DFT results

r2SCAN+rVV10 run on bare (110) surface of InP, etch step *In + *PH2 + HF(g) → *In-F + PH3(g) (HF turning PH2 into PH3; once the site has reacted with 2 HF), 1.47 nm² cell finished: outward dipole difference per cell, μ_final − μ_initial, between the surfaces after and before the step, with any gaseous product desorbed = -0.29 e Å
r2SCAN+rVV10 run on SiO2(0001) (α-quartz, 9.7 geminal SiOH/nm²), etch step (*O)2SiCl2 + HCl(g) + H2O(g) → (*O)SiCl3 + *OH + H2O(g) (HCl breaking the Si-O back bond, with H2O as the proton's relay), 1.44 nm² cell finished: outward dipole difference per cell, μ_final − μ_initial, between the surfaces after and before the step, with any gaseous product desorbed = 0.16 e Å